DFT results

formula; symmetry; theory; result; observed
TaP; I4_1md, tetragonal; DFT-PBEsol; lowest optical phonon at the zone centre (negative if imaginary) 141.6 cm⁻¹; -
bcc Sb; -; DFT (r2SCAN); bulk modulus 65 GPa; Sb (R-3m): bulk modulus 39.8 GPa